Simulation summary

DFT (r2SCAN) gives Mg₈CuZn₄ in No. 87 a states at the Fermi level per eV per atom of its element (Cu 3d) of 0.078 and a states at the Fermi level per eV per atom of its element (Zn 3d) of 0.005.

DFT (r2SCAN) gives VCoIrAl in No. 216 a states at the Fermi level per eV per atom of its element (V 3d) of 0.56, a states at the Fermi level per eV per atom of its element (Co 3d) of 0.19, a states at the Fermi level per eV per atom of its element (Ir 5d) of 0.13 and a states at the Fermi level per eV per atom of its element (Al 3p) of 0.094.

DFT (r2SCAN) predicts that Pd₅Ga in No. 65 has a states at the Fermi level per eV per atom of its element (Pd 4d) of 0.96, a states at the Fermi level per eV per atom of its element (Ga 4s) of 0.098 and a states at the Fermi level per eV per atom of its element (Ga 4p) of 0.15.

DFT (r2SCAN) gives TbCo2Si2 in I4/mmm a states at the Fermi level per eV per atom of its element (Tb 5d) of 0.47, a states at the Fermi level per eV per atom of its element (Co 3d) of 0.59 and a states at the Fermi level per eV per atom of its element (Si 3p) of 0.17.

r2SCAN+rVV10 predicts that CsCd4As3 in R-3m has a states at the Fermi level per eV per atom of its element (Cd 4d) of 0.001, a states at the Fermi level per eV per atom of its element (As 4s) of 0.00 and a states at the Fermi level per eV per atom of its element (As 4p) of 0.030.

DFT (r2SCAN) predicts that HfTaB3 in Cmcm has a states at the Fermi level per eV per atom of its element (Hf 5d) of 0.18, a states at the Fermi level per eV per atom of its element (Ta 5d) of 0.33 and a states at the Fermi level per eV per atom of its element (B 2p) of 0.046.

DFT (r2SCAN) gives Ti2NbSnN in Cmcm a states at the Fermi level per eV per atom of its element (Ti 3d) of 0.82, a states at the Fermi level per eV per atom of its element (Nb 4d) of 0.94, a states at the Fermi level per eV per atom of its element (Sn 5s) of 0.018, a states at the Fermi level per eV per atom of its element (Sn 5p) of 0.12 and a states at the Fermi level per eV per atom of its element (N 2p) of 0.059.

DFT (r2SCAN) predicts that ZrRhSi in No. 189 has a states at the Fermi level per eV per atom of its element (Zr 4d) of 0.85, a states at the Fermi level per eV per atom of its element (Rh 4d) of 0.69 and a states at the Fermi level per eV per atom of its element (Si 3p) of 0.22.

DFT (r2SCAN) predicts that Mn₂Co in No. 139 has a states at the Fermi level per eV per atom of its element (Mn 3d) of 0.11 and a states at the Fermi level per eV per atom of its element (Co 3d) of 0.075.

DFT (r2SCAN) gives Ca2Rh2Tl3 in C2/m a states at the Fermi level per eV per atom of its element (Ca 3d) of 0.18, a states at the Fermi level per eV per atom of its element (Rh 4d) of 0.35, a states at the Fermi level per eV per atom of its element (Tl 6s) of 0.049 and a states at the Fermi level per eV per atom of its element (Tl 6p) of 0.35.

DFT (r2SCAN) predicts that Nb₃Mn₈Si in No. 156 has a states at the Fermi level per eV per atom of its element (Nb 4d) of 0.86, a states at the Fermi level per eV per atom of its element (Mn 3d) of 0.65 and a states at the Fermi level per eV per atom of its element (Si 3p) of 0.16.

DFT (r2SCAN) gives Ti₄TaRh₃ in No. 123 a states at the Fermi level per eV per atom of its element (Ti 3d) of 1.06, a states at the Fermi level per eV per atom of its element (Ta 5d) of 0.95 and a states at the Fermi level per eV per atom of its element (Rh 4d) of 0.59.